DFT (r2SCAN) predicts that LiSi2N3 (space group Pbcn) has a bulk elastic modulus of 174 GPa.

DFT (r2SCAN) gives GaSi18As6 (space group P-31m) a bulk elastic modulus of 45 GPa.

r²SCAN+rVV10 predicts that rhombohedral KIrTe₂ (space group R3̄m, rhombohedral) has a bulk elastic modulus of 52 GPa.

r²SCAN+rVV10 predicts that tetragonal Li₄Ag₅CuCd₄In₁₀S₂₄ (space group P4̄, tetragonal) has a bulk elastic modulus of 54 GPa.

DFT (r2SCAN) gives tetragonal Li₂MoO₄ (space group I4̄2d, tetragonal) a bulk elastic modulus of 52 GPa.

r²SCAN+rVV10 gives AuP5O13 (space group P21) a bulk elastic modulus of 47 GPa.

DFT (r2SCAN) gives trigonal Co₂Ni (space group P3̄m1, trigonal) a bulk elastic modulus of 219 GPa.

DFT (r2SCAN) predicts that hexagonal Ga₃Mo₆N₄ (space group P6̄m2, hexagonal) has a bulk elastic modulus of 250 GPa.

r²SCAN+U+rVV10 gives trigonal Mn₁₃Ge₂I₂₄ (space group P3̄1c, trigonal) a bulk elastic modulus of 21 GPa.

DFT (r2SCAN) predicts that orthorhombic YNi₄Zn (space group Cmmm, orthorhombic) has a bulk elastic modulus of 151 GPa.

DFT (r2SCAN) gives CsLaRu4As4 (space group P4/mmm) a bulk elastic modulus of 67 GPa.

DFT (r2SCAN) gives trigonal Bi₃SeBr₇ (space group P3m1, trigonal) a bulk elastic modulus of 10 GPa.

r²SCAN+rVV10 gives tetragonal PbVO₃ a bulk elastic modulus of 73 GPa.

DFT (r2SCAN) gives orthorhombic Mn₅FeCr₆N₁₂ (space group Cmmm, orthorhombic) a bulk elastic modulus of 249 GPa.

DFT (r2SCAN) gives tetragonal Rh₂AlGe (space group P4/mmm, tetragonal) a bulk elastic modulus of 204 GPa.

r²SCAN+rVV10 gives CdI2-type HfTe₂ a bulk elastic modulus of 27 GPa.